PBE0 predicts that a sheet of PbO (+1.5% biaxial strain in its plane) has a calculated bandgap energy of 3.99 eV.
MACE-MPA-0 (machine-learned potential) predicts that Y$_{3}$ScNi$_{4}$Sb$_{4}$ in P$\bar{4}$3m, No. 215 has a lowest Γ-point phonon frequency excluding acoustic modes (imaginary reported as negative) of 88.62 cm-1.